- NiMn2Sb2O10 (P42/mnm): r²SCAN+U shear modulus μ 113 GPa, Young's modulus E 289 GPa
- FeP2O7 (P21): r²SCAN+U shear modulus μ 30 GPa, Young's modulus E 78 GPa
- CsBaBi (P-62m): r²SCAN+rVV10 shear modulus μ 9.1 GPa, Young's modulus E 23.3 GPa
- Cu2GaAlS4 (I-4): DFT (r2SCAN) shear modulus μ 39 GPa, Young's modulus E 101 GPa
- Ba6In4NOF25 (Pm): DFT (r2SCAN) shear modulus μ 20 GPa, Young's modulus E 54 GPa
- Ti4GaB6 (P-6m2): DFT (r2SCAN) shear modulus μ 188.5 GPa, Young's modulus E 435 GPa
- TlTiF5 (Pnma): r²SCAN+rVV10 shear modulus μ 9 GPa, Young's modulus E 24 GPa
- Cs2Ga6Ge3Te14 (P-3m1): r²SCAN+rVV10 shear modulus μ 13 GPa, Young's modulus E 34 GPa
- BiRuO4 (P2/c): DFT (r2SCAN) shear modulus μ 61 GPa, Young's modulus E 159 GPa
- Mn3Fe3Si2B (P-62m): DFT (r2SCAN) shear modulus μ 103 GPa, Young's modulus E 253 GPa
- KV4O8(PO4)·4H2O (P2/c): r²SCAN+U shear modulus μ 20 GPa, Young's modulus E 51 GPa
- Na2NiN (P-3m1): DFT (r2SCAN) shear modulus μ 29 GPa, Young's modulus E 74 GPa